First-principles data

According to r2SCAN+rVV10, zinc-blende MnTe has a net magnetic moment μ of 0.00 μB per atom. At the r2SCAN level, Ba2Mo2N5 in C2/m shows an average QTAIM charge of Ba of 1.47 e, an average QTAIM charge of Mo of 2.11 e and an average QTAIM charge of N of -1.43 e. At the r2SCAN+U level, RbCr(C2O4)2·2H2O in C2/m shows a 2p-projected electron count per C site in the occupied bands of 1.9, a mean energy of the filled carbon 2p states measured from the valence band edge of -6.50 eV, a 2p-projected electron count per O site in the occupied bands of 4.8 and a mean energy of the filled oxygen 2p states measured from the valence band edge of -3.87 eV. At the r2SCAN level, SrCaAu6 in Pm-3 shows an average QTAIM charge of Sr of 1.40 e, an average QTAIM charge of Ca of 1.45 e and an average QTAIM charge of Au of -0.47 e.